Simulation summary

Compound, Space group, Case, Functional, Remark, Result
Cu10Te4S13, Cm, H interstitial defect (H_{i}), DD-RSH-CAM, further charges may be stable, (+/−) transition level above the valence band 1.07 eV; (+/−) transition level below the conduction band 0.41 eV
Rb2Pd3Se4, Fddd, "(001) surface, ending in Rb over 2 Se, from the bulk band edges", HSE06, -, E_vac − E_CBM 2.4 eV
antiperovskite Ca3SnO, Pm-3m, Sn vacancy, HSE06, further charges may be stable, (2+/+) double donor level above the valence band 0.36 eV; (2+/+) double donor level below the conduction band 0.01 eV; (+/0) donor level above the valence band 0.37 eV; (+/0) donor level below the conduction band 0.00 eV
β-trisilicon tetranitride, -, Ag-for-Si substitution (Ag_{Si}), r2SCAN with HSE06 band edges, -, unpaired electron number in the q = +1 state 2; unpaired electron number in the q = -2 state 1; unpaired electron number in the q = -3 state 0.00
TaSi, Immm, "(110) surface, ending in Si over 2 Ta", r²SCAN, -, E_surf 2.0 J/m2
SnWO4, P213, "(201) surface, ending in O over O, Sn (out of SnO), O (out of SnO) and SnW, from the bulk band edges", r²SCAN, -, E_vac − E_CBM 2.9 eV
tetragonal calcium titanium trioxide, -, "(001) surface, terminated by CaO over TiO2 and, on the other side, terminated by TiO2 over CaO", r²SCAN, -, average surface energy of the two slab faces 1.31 J/m2; position of filled surface states above the valence band edge 1.07 eV; tensile surface stress averaged over both faces and all in-plane directions 1.1 N/m
C10H8Cl2Cu2N2, P21/c, -, HSE06, -, calculated E_g (1L) 1.42 eV
AgPH2Se2, C2/m, -, r2SCAN+rVV10, -, monolayer thickness excluding van der Waals radii 4.65 Å; bulk interlayer spacing 5.92 Å; shortest distance between atoms in adjacent layers 2.43 Å
Si2ON2 (disilicon dinitride oxide), Cmc21, N vacancy (V_{N}), DD-RSH-CAM, further charges may be stable, (+/0) donor level above the valence band 4.05 eV; (+/0) donor level below the conduction band 4.09 eV; (0/−) acceptor level above the valence band 4.79 eV; (0/−) acceptor level below the conduction band 3.34 eV; (−/2−) double acceptor level above the valence band 7.30 eV; (−/2−) double acceptor level below the conduction band 0.84 eV
12R-Cs2NaCrF6, -, "(11-20) surface, terminated by 2 F over Cs2NaCrF2", r2SCAN+U, -, magnetic moment within the atomic spheres of the uppermost Cr atoms 2.38 μB
LaSb3O9, Cmcm, "Mg-for-La substitution (Mg_{La}), in the growth that favours it most", r2SCAN with HSE06 band edges, further charges may be stable, defect formation energy with E_F halfway between the VBM and CBM 2.84 eV
BaZn(CO3)F2, P63/m, "(0001) surface, terminated by F over Ba, from the bulk band edges", r²SCAN, -, ionisation energy 6.1 eV
GaAl3O6, P-1, Mg-for-Ga substitution (Mg_{Ga}), DD-RSH-CAM, further charges may be stable, emission linewidth at 300 K for electron capture by the 0 charge state 0.87 eV
titanium(IV) oxide(B), -, O self-interstitial (O_{i}), r2SCAN with HSE06 band edges, -, unpaired electron number in the q = +3 state 1; unpaired electron number in the q = +2 state 0.00; unpaired electron number in the q = +1 state 1; unpaired electron number in the q = 0 state 0.00; unpaired electron number in the q = -2 state 0.00
4H-carborundum, -, Si vacancy adjacent to a Ge-for-Si substitution (V_{Si}–Ge_{Si}), HSE06, Ge_Si–v_Si can rearrange into a lower defect; v_Si can rearrange into a lower defect, "pair binding energy (E_F = E_v + E_g/2, energy released on pairing) -0.05 eV"